At the DFT-LDA level, TeSO$_{6}$ in R$\bar{3}$ shows a bulk modulus B of 151 GPa.
At the DFT (PBEsol) level, Hf$_{2}$TiMnAl$_{3}$ in P6mm shows a bulk modulus B of 112 GPa.
According to MACE-MPA-0 (machine-learned potential), ordered Sn$_{1.5}$Ge$_{0.5}$C in Imm2 has a bulk modulus B of 92 GPa.
According to DFT (PBEsol), NbVIr2 in P4/mmm has a bulk modulus B of 292 GPa.
At the MACE-MPA-0 (machine-learned potential) level, Cd$_{3}$Zn$_{3}$Se$_{2}$Te$_{4}$ in Cm shows a bulk modulus B of 41 GPa.
According to PET-OMat-S (machine-learned potential), Ga$_{3}$AlP$_{2}$Sb$_{2}$ in R3m has a bulk modulus B of 56 GPa.
At the SevenNet-0 (machine-learned potential) level, RbCdAs in P4/nmm shows a bulk modulus B of 12 GPa.
At the DFT-LDA level, MgCdO2 in R3m shows a bulk modulus B of 118 GPa.